## ordered Al$_{0.25}$Ga$_{0.75}$As$_{0.75}$P$_{0.25}$ (No. 160)
PET-MAD-S 1.6 (machine-learned potential) results
energy of mixing ΔE$_{mix}$ (reference states: AlGa$_{3}$P$_{4}$ and AlGa$_{3}$As$_{4}$, both in space group P-43m): 6.281 meV per atom